{"formula": "phosphosilicate glass (PSG) with P:Si = 1:8 (Si₃₂P₄O₇₄ model)", "case": "reaction P=O + HF → P(F)-OH of one molecule with one P=O bond, at one 1.46 Å bond picked as typical, with the attacked P bonded to 4 O, and the double bond's O to 1 P, in the product", "xc": "r2SCAN+rVV10", "remark": "the glass is a bond-switching model", "Bader charge of the attacked P [e]": 3.82, "Bader charge of the double bond's O [e]": -1.40, "Bader charge of the molecule's F [e]": -0.83, "Bader charge of the transferred H [e]": 0.66}
{"formula": "BPSG dielectric containing three boron and two phosphorus atoms per 14 silicon atoms (represented by Si₂₈B₆P₄O₇₅)", "case": "reaction P-O + H2O → P-OH + H-O of one molecule with one P-O bond, reacted state of one typical bond of 1.56 Å, first shell of 4 O around the attacked P and 1 P + 1 Si around the departing O, whose bond angle is 147°", "xc": "r2SCAN+rVV10", "remark": "the glass is a bond-switching model", "Bader charge of the attacked P [e]": 3.78, "Bader charge of the leaving O [e]": -1.53, "Bader charge of the molecule's O [e]": -1.42, "Bader charge of the transferred H [e]": 0.70}